Simulation summary

Calculations on GeSi5C2 (R3m) ((0001) biaxial strain, ε = +2%) with DFT (PBEsol) yield an average DOS within approximately ±0.2 eV of the Fermi level of 0.211 states/eV per atom and an average in-plane stress (σxx + σyy)/2 (tensile > 0) of 0.208 GPa.
Calculations on NaBa2LaTi4O12 (P4/mmm) with DFT (PBE) (remark: doubtful) yield an effective mass of electrons of 0.62 m0.